First-principles data

compound	case	theory	remark	result
N₂H₄ on F/Ir(111) at an F precoverage of 11.6 atoms/nm²	supercell area of 1.03 nm²	rev-vdW-DF2	this method missed its lab check on clean surfaces	chemisorption or physisorption energy (negative if bound) -4.21 eV; ΔΔE_ads vs. clean surface (positive = weaker binding) -2.48 eV
H₂ on Si/Mo(321) at an Si precoverage of 16.2 atoms/nm²	supercell area of 1.11 nm²	RPBE//rev-vdW-DF2	the same calculation in rev-vdW-DF2 missed its lab check on clean surfaces	chemisorption or physisorption energy (negative if bound) 0.04 eV
adsorbed H on the Cl-saturated Si(111) surface, one Cl per surface Si atom	coverage of 0.87 nm⁻²	r²SCAN+rVV10	not checked against measurements; at best metastable, as a reacted form is lower in r2SCAN+rVV10; a bond of the surface opens	E_slab+ads − E_slab − E_ads,free -0.55 eV; ΔE_ads relative to ½ H₂(g) 1.79 eV
imidazole adsorbed on amorphous SiO2 with 4.1 Si-CH3 per nm²	coverage 0.69 × 10¹⁴ cm⁻², molecular state	RPBE-D3//r²SCAN+rVV10	not checked against measurements; one small patch, and a learned potential made the glass	E_slab+ads − E_slab − E_ads,free -0.66 eV
WOCl₄ on the hydroxylated (0001) face of alpha-phase Al₂O₃ bearing 15.3 bridging OH nm⁻²	coverage 0.73 × 10¹⁴ cm⁻², molecular state	r²SCAN+rVV10	not checked against measurements; a bond of the surface opens	E_slab+ads − E_slab − E_ads,free -1.09 eV
BuPO3H2 adsorbed on bare Ru(0001)	coverage 0.63 × 10¹⁴ cm⁻², molecular state	r²SCAN+rVV10	this method missed its lab check	E_slab+ads − E_slab − E_ads,free -1.81 eV
Mo(CO)6 adsorbed on bare α-MoO3(010)	coverage 0.77 per nm², intact	RPBE-D3//r²SCAN+rVV10	not checked against measurements	E_slab+ads − E_slab − E_ads,free -0.35 eV
atomic Cl adsorbed on bare Ge(111), with adatoms and rest atoms (2×2)	coverage of 0.60 nm⁻²	RPBE-D3//r²SCAN+rVV10	the same calculation in r2SCAN+rVV10 missed its lab check; the gap nearly closes, so it's sensitive to the cell and method	E_slab+ads − E_slab − E_ads,free -3.10 eV; ΔE_ads relative to ½ Cl₂(g) -1.80 eV